Computed values

r2SCAN run on LiNi2Pd9Te2 (P4/mmm) finished: density = 9.78 g/cm³, energy above competing phases = 71 meV/atom, cohesive energy = 3.93 eV/atom, states at Fermi level = 0.35 per eV per atom
r²SCAN+rVV10 run on In2MoRuSe6 (P-1) finished: energy of formation = -0.41 eV/atom
r2SCAN run on LiLu2O6Ta (Pmn2_1) finished: density = 8.25 g/cm³
r²SCAN+U run on MgMnO2 (I-42d) finished: largest atomic moment = 4.00 μB, magnetisation = 0.00 T, lead of parallel spins over the best other order = -118 meV per magnetic atom
r²SCAN+rVV10 run on As2Se3 (C2/m), (100) surface finished: surface energy = 0.20 J/m2
r2SCAN run on ordered Sr1.5Ca1.5Al2TeO9 (P321), (10-10) surface finished: ionization energy = 6.31 eV
PBEsol run on FeMo3 (Pm-3n), (111) surface finished: surface energy = 3.21 J/m2
r2SCAN run on NdO6RbTa2 (P-1) finished: energy of formation = -2.98 eV/atom
r2SCAN run on As2PtY2 (Ibam) finished: energy of formation = -1.38 eV/atom
r²SCAN+U run on Ac2Cu2O5 (P4_2/m) finished: net moment = 0.00 μB/atom
r2SCAN run on O5Pt2W (Pmma) finished: volume = 13.6 Å³/atom
r²SCAN+DMFT at 600 K with a fixed double counting run on Co2CrSi2V (Pmc2_1) finished: magnetic ions' share of the states at the poorer edge of the gap by DMFT, taken as 0 if there is no gap or a wide band sets it = 0.00 %